Calculated properties

At the r²SCAN+rVV10 level, an adsorbed gold cluster of 2 atoms on clean GaN(10-10) (lowest-energy structure found, unreacted with the surface) (remark: this method missed its lab check) shows a binding energy per atom against isolated adatoms (positive if bound) of 0.60 eV, an energy to detach one atom as an isolated adatom of 1.20 eV, an energy per atom relative to the bulk metal of 0.92 eV and a binding energy per atom against free atoms (positive if bound) of 2.90 eV.
At the DFT-r2SCAN level, the Σ89 (850)[001] symmetric tilt grain boundary in fcc Rh (remark: not checked against measurements) shows a work of separation to the crystal's plain, relaxed faces of 3.90 J/m² and a work of cleaving the perfect crystal on the boundary's planes of 5.51 J/m².
According to HISS, one F atom replacing one O atom in a-InGaZnO4 (Fermi level at Ec, reference states 1/2 F2 and 1/2 O2, first shell of the O site before defect formation: Ga 1.90 Å, Zn 2.13 Å, In 2.18 Å, In 2.25 Å) (remark: a learned potential made the glass; not checked against measurements; one site in one model) has a formation energy (charge +1) of -0.33 eV and a formation energy (charge -1) of 0.31 eV.
According to LDA on r²SCAN+rVV10 geometries, a free-standing rock-salt (Fm-3m) MgO(100) slab with 8 cation layers (2×2 cell, with 1 × (O replaced by 2 Cl) on each face per 35 Å² cell) (remark: not checked against measurements) has a surface energy (mean of both faces, relative to the crystal and free HCl and H2O at 0 K) of 1.01 J/m2, an energy relative to the bulk rock salt (Fm-3m) phase and free HCl and H2O at 0 K of 138.3 meV per cation, an energy change from the bare film (per O replaced by 2 Cl, taking up HCl and giving off H2O, negative if favorable) of -0.399 eV and a magnitude of the difference between its faces' vacuum levels of 0.00 eV.
At the DFT-PBEsol level, an adsorbed Cu monomer on a pseudomorphic Ti double layer on Ta(110) (remark: the added element's arrangement is assumed) shows a distance to the nearest Ti atom (at its lowest site) of 2.51 Å, a height above the clean surface's outermost atom (at its lowest site) of 1.77 Å, a Bader charge (at its lowest site) of -0.72 e and a magnitude of its Hirshfeld spin moment (at its lowest site) of 0.00 μB.
According to DFT-HSE06, Cd on Zr's site in monoclinic ZrO2 (space group P21/c) (in its lowest form at each charge) (remark: not checked against measurements) has a change in formation energy at a hydrostatic volume change of -1.5% (charge -2, Fermi level at the valence band top) of 149 meV, a change in formation energy at a hydrostatic volume change of +1.5% (charge -2, Fermi level at the valence band top) of -129 meV, a change in formation energy at -2% biaxial strain in the (001) plane (charge -2, Fermi level at the valence band top) of 455 meV, a change in formation energy at +2% biaxial strain in the (001) plane (charge -2, Fermi level at the valence band top) of -368 meV, a change in formation energy at -1% strain under uniaxial stress along [100] (charge -2, Fermi level at the valence band top) of 105 meV and a change in formation energy at +1% strain under uniaxial stress along [100] (charge -2, Fermi level at the valence band top) of -108 meV.
At the DFT-HSE06 level, the complex formed by a gallium atom occupying a silicon lattice site and a silicon monovacancy in zinc-blende SiGe (chemically ordered alloy, total spin moment of 0 μ_B in the -1 charge state and 1 μ_B in the -2 charge state) (remark: the same atoms are lower as another defect; the spin is unsure; the pair isn't bound at some charges) shows a transition level above valence band (-1/-2) of 0.69 eV and a transition level below conduction band (-1/-2) of 0.41 eV.
At the rev-vdW-DF2//r²SCAN+rVV10 level, the etch step *Hf + *OH + HI(g) → *Hf-I + H2O(g) (HI turning OH into H2O) on aminated m-HfO2(001) with 3.8 bridging NH2 and 3.8 bridging OH per nm² (lateral cell area of 1.06 nm²) (remark: not checked against measurements; the surface is metastable, as it has a lower form) shows an adsorption energy before reaction (negative if bound) of -0.25 eV.
At the ωB97M-V//ωB97X-D3(BJ) level, gaseous MoOF (name: fluorooxomolybdenum) (remark: the doublet is spin-contaminated, so the true gap may differ much) shows an electronic energy of the doublet relative to the quartet of 0.43 eV.
According to B2GP-PLYP-D3(BJ)//ωB97X-D3(BJ), the gas-phase dissociative ionization e⁻ + WCp(CO)(NO) → WCp(CO) + NO⁺ + 2 e⁻ (remark: not checked against measurements; a ground state's spin is unsure) has a thermochemical threshold energy at 0 K of 14.03 eV.
At the r²SCAN + Boltzmann transport with a constant mean free path level, intermetallic Sr2Pd2Al (space group Fdd2) (r2SCAN cell and atomic positions, with b > a > c) (remark: not checked against measurements) shows a transverse orbital magnetoresistance Δρ/ρ (averaged over three axes, with field times mean free path at 100 T nm) of 3.1 %, a transverse orbital magnetoresistance Δρ/ρ (averaged over three axes, with field times mean free path at 1000 T nm) of 75 %, a longitudinal orbital magnetoresistance Δρ/ρ (averaged over three axes, with field times mean free path at 100 T nm) of 1.1 % and a longitudinal orbital magnetoresistance Δρ/ρ (averaged over three axes, with field times mean free path at 1000 T nm) of 17 %.
At the r²SCAN-D4//ωB97X-D3(BJ) level, the gas-phase ion-pair formation e⁻ + AlH2(OtBu) → AlH(OtBu)⁺ (rearranged) + H⁻ + e⁻ (remark: not checked against measurements) shows a thermochemical threshold energy at 0 K of 9.38 eV.
According to rev-vdW-DF2//r²SCAN+rVV10, the reaction Hf* + CO(g) → Hf(CO)* at a top Hf atom (originally bonded to 6 F) on glassy HfF4 (lateral cell area of 1.39 nm²) (remark: not checked against measurements; one site of one small amorphous model) has a reaction energy of the ligand's uptake of -0.43 eV.
At the HSE06 on r²SCAN+rVV10 geometries level, a 3-layer stack of InSe in AbbA CaaC AbbA stacking (sites lettered from the bottom, anions in capitals) (remark: not checked against measurements) shows a calculated band gap of 1.63 eV.
According to scalar-relativistic r²SCAN, a pair of neutral Si atoms in vacuum (lowest-energy state found, ratio of the interatomic potential to the unscreened nuclear repulsion) (remark: not checked against measurements) has a screening function (1.5 Å apart) of 0.00241, a screening function (1.6 Å apart) of 0.000921, a screening function (1.8 Å apart) of -0.00106 and a screening function (2 Å apart) of -0.00219.
At the PBEsol + Landauer transport level, the Σ59 (7-13)[11-2] symmetric tilt grain boundary in rock-salt TiN (remark: the same calculation in r2SCAN missed its lab check on pure metals' clean boundaries) shows a specific resistance of 1.34 fΩ m², a mean electron reflection probability of 62.0 % and a Landauer conductance per area of 0.4630 ×10¹⁵ S/m².